detachment of the CH₂CHCHCHCHCH ring from Rh(cyclo[CH₂CHCHCHCHCH])* on Rh(211), with both the ring and Rh remaining adsorbed; harmonic transition-state theory on rev-vdW-DF2 (remark: this method missed its lab check on barriers); log10 k_fwd (s⁻¹) at 200 °C: 6.4; log10 k_fwd (s⁻¹) at 300 °C: 7.5; log10 k_fwd (s⁻¹) at 400 °C: 8.3; log10 of the backward rate constant in site⁻¹ s⁻¹ at 300 °C and unit coverages: 8.1
CH₃CHCH₂* ⟶ CH₂CHCH₂* + H* at the Si-terminated (011) facet of RhSi (MnP structure type, lattice constants b < a < c); harmonic transition-state theory on optB88-vdW//rev-vdW-DF2 (remark: the same calculation in rev-vdW-DF2 missed its lab check on barriers); log10 k_fwd (s⁻¹) at 200 °C: 7.5; log10 k_fwd (s⁻¹) at 300 °C: 8.6; log10 k_fwd (s⁻¹) at 400 °C: 9.3; log10 of the backward rate constant in site⁻¹ s⁻¹ at 300 °C and unit coverages: 7.7; base-10 logarithm of the reactive sticking coefficient at 300 °C: -0.9
the reaction Al(N(CH3)2)2F* → Al(N(CH3)2)2* + F* on Al/Ir-terminated IrAl(110); harmonic transition-state theory on rev-vdW-DF2 (remark: this method missed its lab check on barriers); log10 k_fwd (s⁻¹) at 200 °C: 2.3; log10 k_fwd (s⁻¹) at 300 °C: 4.3; log10 k_fwd (s⁻¹) at 400 °C: 5.7; log10 of the backward rate constant in site⁻¹ s⁻¹ at 300 °C and unit coverages: 10.8; base-10 logarithm of the reactive sticking coefficient at 300 °C: 0.0
cleavage of hydrogen from surface-bound CH₂CHCH, with CHCHCH and H both staying adsorbed, on CoSi₂(111) terminated by silicon; harmonic transition-state theory on rev-vdW-DF2 (remark: this method missed its lab check on barriers); log10 k_fwd (s⁻¹) at 200 °C: 8.8; log10 k_fwd (s⁻¹) at 300 °C: 9.6; log10 k_fwd (s⁻¹) at 400 °C: 10.1; log10 of the backward rate constant in site⁻¹ s⁻¹ at 300 °C and unit coverages: 9.0
HCN(a) → CN(a) + H(a) step on the C49-TiSi₂(021) slab terminated by Si (bulk cell with a < c < b); harmonic transition-state theory on rev-vdW-DF2 (remark: this method missed its lab check on barriers); log10 k_fwd (s⁻¹) at 200 °C: 3.6; log10 k_fwd (s⁻¹) at 300 °C: 5.3; log10 k_fwd (s⁻¹) at 400 °C: 6.5; log10 of the backward rate constant in site⁻¹ s⁻¹ at 300 °C and unit coverages: 7.8; base-10 logarithm of the reactive sticking coefficient at 300 °C: 0.0
reaction Ru(CH3)Cp(CO)2* + O* → Ru(CH3)(CO)2* + cyclo[CH(O)CHCHCHCH]* on Ru(0001); harmonic transition-state theory on optB88-vdW//rev-vdW-DF2 (remark: the same calculation in rev-vdW-DF2 missed its lab check on barriers; only an estimate, as no saddle converged); log10 of the forward rate constant in site⁻¹ s⁻¹ at 200 °C and unit coverages: -5.5; log10 of the forward rate constant in site⁻¹ s⁻¹ at 300 °C and unit coverages: -2.2; log10 of the forward rate constant in site⁻¹ s⁻¹ at 400 °C and unit coverages: 0.2; log10 of the backward rate constant in site⁻¹ s⁻¹ at 300 °C and unit coverages: 1.9
*CCHCHC → *CCHCC + *H over Mo(110); harmonic transition-state theory on rev-vdW-DF2 (remark: this method missed its lab check on barriers); log10 k_fwd (s⁻¹) at 200 °C: 3.9; log10 k_fwd (s⁻¹) at 300 °C: 5.5; log10 k_fwd (s⁻¹) at 400 °C: 6.6; log10 of the backward rate constant in site⁻¹ s⁻¹ at 300 °C and unit coverages: 4.2
the reaction Ti(NH)Cl3* → Ti(HCl)NCl2* on N/Ti-terminated TiN(100); harmonic transition-state theory on optB88-vdW//rev-vdW-DF2 (remark: the same calculation in rev-vdW-DF2 missed its lab check on barriers); log10 k_fwd (s⁻¹) at 200 °C: -12.1; log10 k_fwd (s⁻¹) at 300 °C: -7.4; log10 k_fwd (s⁻¹) at 400 °C: -4.2
the reaction CNH2* → CNH* + H* on Si-terminated PtSi(011) (axes b < a < c); harmonic transition-state theory on RPBE//rev-vdW-DF2 (remark: the surface itself rearranges); log10 k_fwd (s⁻¹) at 200 °C: 5.8; log10 k_fwd (s⁻¹) at 300 °C: 7.1; log10 k_fwd (s⁻¹) at 400 °C: 8.1
CH₃CH(ads) → CH₃C(ads) + H(ads) on Si-terminated tetragonal MoSi₂(112); harmonic transition-state theory on optB88-vdW//rev-vdW-DF2 (remark: the same calculation in rev-vdW-DF2 missed its lab check on barriers); log10 k_fwd (s⁻¹) at 200 °C: 6.0; log10 k_fwd (s⁻¹) at 300 °C: 7.2; log10 k_fwd (s⁻¹) at 400 °C: 8.1; log10 of the backward rate constant in site⁻¹ s⁻¹ at 300 °C and unit coverages: 3.5
reaction of adsorbed N₂H₄ with adsorbed F to give adsorbed NH₂NH and adsorbed HF on Ir(111) pre-covered with 11.6 F atoms per nm², lateral cell area: 1.03 nm²; harmonic transition-state theory on optB88-vdW//rev-vdW-DF2 (remark: the same calculation in rev-vdW-DF2 missed its lab check on clean surfaces' barriers; a lower minimum lies just before the saddle; may be too fast, as any rise to the separated fragments isn't counted); log10 of the forward rate constant in site⁻¹ s⁻¹ at 200 °C and unit coverages: 6.8; log10 of the forward rate constant in site⁻¹ s⁻¹ at 300 °C and unit coverages: 8.0; log10 of the forward rate constant in site⁻¹ s⁻¹ at 400 °C and unit coverages: 8.8
Ni(CH₃CH(CH₃)NCHCHNC(CH₃)CH₃)* dissociating to Ni* + CH₃CH(CH₃)NCHCHNC(CH₃)CH₃* on NiSi(111) terminated by both Ni and Si; harmonic transition-state theory on optB88-vdW//rev-vdW-DF2 (remark: the same calculation in rev-vdW-DF2 missed its lab check on barriers; the saddle has no imaginary mode on a rigid slab; the barrier may be far too high, as the path may not begin at the reactant's lowest pose); log10 k_fwd (s⁻¹) at 200 °C: 6.3; log10 k_fwd (s⁻¹) at 300 °C: 7.4; log10 k_fwd (s⁻¹) at 400 °C: 8.2
*CH₃CH₂CH₂ → *CH₃CHCH₂ + *H on the Al/Sc-terminated Al₃Sc(111) facet; harmonic transition-state theory on r2SCAN+rVV10//rev-vdW-DF2 (remark: the same calculation in rev-vdW-DF2 missed its lab check on barriers); log10 k_fwd (s⁻¹) at 200 °C: 5.9; log10 k_fwd (s⁻¹) at 300 °C: 7.3; log10 k_fwd (s⁻¹) at 400 °C: 8.3; log10 of the backward rate constant in site⁻¹ s⁻¹ at 300 °C and unit coverages: 6.8
the reaction RuO(OH)* + H* → RuO* + H2O* on Al-terminated RuAl(100); harmonic transition-state theory on r2SCAN+rVV10//rev-vdW-DF2 (remark: the same calculation in rev-vdW-DF2 missed its lab check on barriers; a lower path, on which other bonds change too, may exist; only an estimate, as no saddle converged); log10 of the forward rate constant in site⁻¹ s⁻¹ at 200 °C and unit coverages: -0.2; log10 of the forward rate constant in site⁻¹ s⁻¹ at 300 °C and unit coverages: 2.1; log10 of the forward rate constant in site⁻¹ s⁻¹ at 400 °C and unit coverages: 3.8
*Al(CH₃)₃Cl → *Al(CH₃)₃ + *Cl on the Al/Co-terminated CoAl(110) facet; harmonic transition-state theory on RPBE//rev-vdW-DF2 (remark: the barrier may be too low, as DFT didn't follow the whole path); log10 k_fwd (s⁻¹) at 200 °C: 11.6; log10 k_fwd (s⁻¹) at 300 °C: 11.8; log10 k_fwd (s⁻¹) at 400 °C: 12.0; log10 of the backward rate constant in site⁻¹ s⁻¹ at 300 °C and unit coverages: 10.9
SiCl₂SiCl₃* dissociation into SiCl₃* + SiCl₂* on the silicon-terminated (210) surface of TiSi (b < c < a setting); harmonic transition-state theory on rev-vdW-DF2 (remark: this method missed its lab check on barriers; an earlier saddle may be higher); log10 k_fwd (s⁻¹) at 200 °C: 6.8; log10 k_fwd (s⁻¹) at 300 °C: 7.8; log10 k_fwd (s⁻¹) at 400 °C: 8.5; log10 of the backward rate constant in site⁻¹ s⁻¹ at 300 °C and unit coverages: 2.4
reaction ZrCl4* + H* → ZrCl3* + HCl* on Si-terminated ZrSi2(021) (axes c < a < b); harmonic transition-state theory on r2SCAN+rVV10//rev-vdW-DF2 (remark: the same calculation in rev-vdW-DF2 missed its lab check on barriers; the saddle is mainly another motion than the bond's breaking); log10 of the forward rate constant in site⁻¹ s⁻¹ at 200 °C and unit coverages: -2.3; log10 of the forward rate constant in site⁻¹ s⁻¹ at 300 °C and unit coverages: 0.6; log10 of the forward rate constant in site⁻¹ s⁻¹ at 400 °C and unit coverages: 2.6; log10 of the backward rate constant in site⁻¹ s⁻¹ at 300 °C and unit coverages: 11.4
elementary step SiH₃F* → SiH₃* + F* on the Si-terminated (011) surface of IrSi (axes b < a < c); harmonic transition-state theory on rev-vdW-DF2 (remark: this method missed its lab check on barriers; it probably has a faster way to split); log10 k_fwd (s⁻¹) at 200 °C: 7.6; log10 k_fwd (s⁻¹) at 300 °C: 8.4; log10 k_fwd (s⁻¹) at 400 °C: 8.9; log10 of the backward rate constant in site⁻¹ s⁻¹ at 300 °C and unit coverages: -4.7; base-10 logarithm of the reactive sticking coefficient at 300 °C: -4.3
the reaction SiN(CH3)2* + H* → HN(CH3)2* + Si* on Si-terminated Mo3Si(110); harmonic transition-state theory on optB88-vdW//rev-vdW-DF2 (remark: the same calculation in rev-vdW-DF2 missed its lab check on barriers); log10 of the forward rate constant in site⁻¹ s⁻¹ at 200 °C and unit coverages: 2.2; log10 of the forward rate constant in site⁻¹ s⁻¹ at 300 °C and unit coverages: 4.2; log10 of the forward rate constant in site⁻¹ s⁻¹ at 400 °C and unit coverages: 5.7; log10 of the backward rate constant in site⁻¹ s⁻¹ at 300 °C and unit coverages: 1.7
cleavage of hydrogen from surface-bound SiH₂I₂, with SiHI₂ and H both staying adsorbed, on TaSi₂(101̄2) terminated by silicon; harmonic transition-state theory on RPBE//rev-vdW-DF2 (remark: it probably has a faster way to split; no saddle was found on the path); log10 k_fwd (s⁻¹) at 200 °C: 13.0; log10 k_fwd (s⁻¹) at 300 °C: 13.1; log10 k_fwd (s⁻¹) at 400 °C: 13.1; log10 of the backward rate constant in site⁻¹ s⁻¹ at 300 °C and unit coverages: 8.6; base-10 logarithm of the reactive sticking coefficient at 300 °C: -4.6
reaction COOH(a) → CO₂(a) + H(a) on Al-terminated γ-TiAl(110); harmonic transition-state theory on rev-vdW-DF2 (remark: this method missed its lab check on barriers); log10 k_fwd (s⁻¹) at 200 °C: 8.1; log10 k_fwd (s⁻¹) at 300 °C: 9.0; log10 k_fwd (s⁻¹) at 400 °C: 9.6; log10 of the backward rate constant in site⁻¹ s⁻¹ at 300 °C and unit coverages: -1.0
cleavage of iodine from surface-bound AlBr₂I, with AlBr₂ and I both staying adsorbed, on Al₃Ta(110) terminated by aluminum; harmonic transition-state theory on RPBE//rev-vdW-DF2; log10 k_fwd (s⁻¹) at 200 °C: 9.6; log10 k_fwd (s⁻¹) at 300 °C: 10.1; log10 k_fwd (s⁻¹) at 400 °C: 10.4; log10 of the backward rate constant in site⁻¹ s⁻¹ at 300 °C and unit coverages: 11.1; base-10 logarithm of the reactive sticking coefficient at 300 °C: 0.0